hydroxylated α-cristobalite SiO2(101) (single silanols, 4.9 OH/nm²), C atom (in C13H17HfO; bonded to H, 2 C and Hf; one of 8 alike) of the adsorbed product of the step O-H* + Hf(MeCp)2Me(OMe) → O-Hf(MeCp)2(OMe)* + CH4, coverage = 0.61/nm2 by r²SCAN on r²SCAN+rVV10 geometries (remark: the product may have lower forms) → ground-state Bader charge of C -0.31 e, Bader atomic charge q(C) in the core-hole final state, hole charge counted -1.29 e, Bader electron gain ΔN of the adsorbate in response to core ionization (overestimates the transferred charge) 0.10, highest minus lowest initial-state C 1s core-level shift (CLS) among like atoms 0.34 eV
clean c-TaN(100) with a distorted structure, C atom (in C4F6; bonded to F and 2 C; one of 2 alike) of reacted octafluorocyclobutane (split into C4F6 (on Ta) and 2 × F (on Ta)), coverage = 0.65/nm2 by r²SCAN on r²SCAN+rVV10 geometries (remark: the thin slab distorts; the surface is metastable, as it has a lower form; other products may be lower) → ground-state Bader charge of C 0.75 e, Bader atomic charge q(C) in the core-hole final state, hole charge counted -0.33 e, Bader electron gain ΔN of the adsorbate in response to core ionization (overestimates the transferred charge) 0.99
clean (110)-oriented NiAl surface, C atom (bonded to 3 H and N; one of 6 alike) of intact adsorbed SiH(NMe2)3, coverage = 1.08/nm2 by r²SCAN on r²SCAN+rVV10 geometries (remark: at best metastable, as a reacted form is lower; the hole is probably overscreened in this small cell) → Bader atomic charge q(C) in the core-hole final state, hole charge counted -0.82 e, Bader electron gain ΔN of the adsorbate in response to core ionization (overestimates the transferred charge) 0.41
bare Ir(111), C atom (in CH3; bonded to 3 H, and to Ir of the surface) of reacted ZnMe2 (split into CH3Zn (on Ir) and CH3 (on Ir)), coverage 0.98 per nm² by r²SCAN on r²SCAN+rVV10 geometries (remark: other products may be lower) → ground-state Bader charge of C -0.16 e, Bader atomic charge q(C) in the core-hole final state, hole charge counted -1.11 e, Bader electron gain ΔN of the adsorbate in response to core ionization (overestimates the transferred charge) 0.72
H–Si(100)(2×1) with one Si–H bond per dimer atom, C atom (in C7H10Ru; bonded to 3 H and C) of the adsorbed product of the step Si-H* + Ru(EtCp)(dmpd) → Si-Ru(EtCp)* + Hdmpd (dmpd = 2,4-dimethylpentadienyl), coverage = 0.85/nm2 by r²SCAN on r²SCAN+rVV10 geometries (remark: the product may have lower forms) → ground-state Bader charge of C -0.04 e, Bader atomic charge q(C) in the core-hole final state, hole charge counted -1.15 e, Bader electron gain ΔN of the adsorbate in response to core ionization (overestimates the transferred charge) 0.17
adsorbate-free Mo(110), C atom (in C2H5; bonded to 3 H and C, and to Mo of the surface) of reacted GaEt3 (split into C4H10Ga (on Mo) and C2H5 (on Mo)), coverage = 0.89/nm2 by r²SCAN on r²SCAN+rVV10 geometries (remark: other products may be lower) → ground-state Bader charge of C -0.06 e, Bader atomic charge q(C) in the core-hole final state, hole charge counted -1.13 e, Bader electron gain ΔN of the adsorbate in response to core ionization (overestimates the transferred charge) 0.60
adsorbate-free Ru(0001), C atom (in CH3; bonded to 3 H, and to 3 Ru of the surface) of reacted SiMe3F (split into C2H6FSi (on Ru) and CH3 (on Ru)), coverage = 0.99/nm2 by r²SCAN on r²SCAN+rVV10 geometries (remark: other products may be lower) → ground-state Bader charge of C -0.40 e, Bader atomic charge q(C) in the core-hole final state, hole charge counted -1.10 e, Bader electron gain ΔN of the adsorbate in response to core ionization (overestimates the transferred charge) 0.77
gaseous bis(1-dimethylamino-2-methyl-2-propoxo)germanium (Ge(dmamp)2), C atom (bonded to 2 H, N and C; C-N 1.47 Å, C-C 1.56 Å), isolated molecule by r²SCAN on r²SCAN+rVV10 geometries → ground-state Bader charge of C 0.29 e, Bader atomic charge q(C) in the core-hole final state, hole charge counted -0.73 e
hydroxylated α-Al2O3(0001), with 15.3 bridging OH per nm², C atom (bonded to 3 H and Al; one of 2 alike) of intact adsorbed AlMe2F, coverage 0.73 per nm² by r²SCAN on r²SCAN+rVV10 geometries → ground-state Bader charge of C -0.69 e, Bader atomic charge q(C) in the core-hole final state, hole charge counted -1.35 e, Bader electron gain ΔN of the adsorbate in response to core ionization (overestimates the transferred charge) 0.08, highest minus lowest initial-state C 1s core-level shift (CLS) among like atoms 0.16 eV
hydroxylated (-111) surface of monoclinic HfO2 with 2.3 terminal and 2.3 bridging OH groups per nm², C atom (in C5H7O2; bonded to H and 2 C) of reacted acetylacetone (enol) (split into C5H7O2 (on Hf) and H (on O)), coverage = 0.76/nm2 by r²SCAN on r²SCAN+rVV10 geometries (remark: other products may be lower) → ground-state Bader charge of C 0.05 e, Bader atomic charge q(C) in the core-hole final state, hole charge counted -1.22 e, Bader electron gain ΔN of the adsorbate in response to core ionization (overestimates the transferred charge) 0.15
bare Rh(111), C atom (in C6H18HfN3; bonded to 3 H and N; C-N 1.45 Å) of the adsorbed product of the step Hf(NMe2)4 → Hf(NMe2)3* + NMe2*, coverage 1.01 per nm² by r²SCAN on r²SCAN+rVV10 geometries (remark: the product may have lower forms) → ground-state Bader charge of C 0.38 e
TiN(111), with a full layer of O in the places of the next N, and H on one O in three, C atom (in CH3O3S, which has no bond to the surface; bonded to 3 H and S) of reacted MeSO3H (split into CH3O3S (with no bond to the surface) and H (on O)), coverage 1.08 per nm² by r²SCAN on r²SCAN+rVV10 geometries (remark: an idealized termination; other products may be lower; the hole is probably overscreened in this small cell; a charge-transfer final state, so the main line may lie higher) → Bader atomic charge q(C) in the core-hole final state, hole charge counted -1.27 e, Bader electron gain ΔN of the adsorbate in response to core ionization (overestimates the transferred charge) 0.51